Computed values

crystal & case & functional & remark & result \\
\hline
α-Ga2O3 (R-3c) with Hf on 3.12% of the Ga sites (1.3×10²¹ cm⁻³) & periodic array of neutral dopants, at the undoped r2SCAN lattice, no spin-orbit coupling & r²SCAN & not checked against measurements & change in VBM energy due to doping, with the host atom cores as reference -0.062 eV; VBM spectral weight 96 %; projection of the VBM state onto Hf 0.1 %; shift of the conduction band minimum on doping, referenced to the host atomic cores 0.047 eV; spectral weight retained by the conduction band edge 98 %; CBM weight on Hf 0.6 % \\
wurtzite CdS (P63mc) with I on 6.25% of the S sites (1.2×10²¹ cm⁻³) & periodic array of neutral dopants, at the undoped r2SCAN+rVV10 lattice, no spin-orbit coupling & LAK on r2SCAN geometries & not checked against measurements & change in VBM energy due to doping, with the host atom cores as reference -0.033 eV; VBM spectral weight 90 %; projection of the VBM state onto I 1.3 %; shift of the conduction band minimum on doping, referenced to the host atomic cores -0.043 eV; spectral weight retained by the conduction band edge 96 %; CBM weight on I 1.4 % \\